DFT results

- GdDyO3 (Ia-3), random alloy: r2SCAN mixing energy 2.1 meV/atom, interaction parameter 0.021 eV per shared site, net spin moment without the 4f moments of Dy 0.00 μB/atom, density 7.98 g/cm³, volume above Vegard's law 0.0 %
- tetragonal AgCuIn2Se4 (001) surface (I-4, tetragonal), outermost layer a half-occupied layer of CuIn, subsurface 2 Se, from the bulk band edges: r²SCAN+rVV10 ionization potential 4.63 eV
- monoclinic Mg2Sn2As3P (C2, monoclinic), vacancy on the tin sublattice (V_Sn), in the growth environment that most promotes this defect: r²SCAN+rVV10 with HSE06 band edges (remark: further charges may be stable) formation energy with Fermi level in mid gap 2.13 eV
- BaMo3O10 (P21/c), F on O's site, site 4e at 0.43 0.64 0.92: r²SCAN with HSE06 band edges (remark: further charges may be stable) unpaired electrons (charge +1) 0.00, unpaired electrons (charge 0) 1
- rhombohedral LiSrSeI (R-3m, rhombohedral): r²SCAN+rVV10 exfoliation energy 11.2 meV/Å², exfoliation energy 24 meV/atom, exfoliation energy from a better stacking 11.4 meV/Å²
- Cu2ZnSnSeS3 (P1), F on S's site, site 1a at 0.86 0.87 0.23: r²SCAN with HSE06 band edges (remark: further charges may be stable) transition level above valence band (+1/-1) 0.77 eV, transition level below conduction band (+1/-1) 0.39 eV
- rhombohedral MgVO2 (10-110) surface (R-3m, rhombohedral), outermost layer O, subsurface MgV, from the bulk band edges: r²SCAN+U electron affinity 1.83 eV
- orthorhombic Rb2Hg3S4 (Ibam, orthorhombic), vacancy on the mercury sublattice (V_Hg), Wyckoff position 8g (0, 0.34, 0.25), chemical potential limit giving the lowest defect formation energy: r²SCAN+rVV10 with HSE06 band edges (remark: further charges may be stable) formation energy with Fermi level at valence band top (charge +3) -1.10 eV, formation energy with Fermi level at valence band top (charge +2) -0.89 eV, formation energy with Fermi level at valence band top (charge +1) 0.26 eV, formation energy with Fermi level at valence band top (charge 0) 0.93 eV, formation energy with Fermi level at valence band top (charge -2) 3.83 eV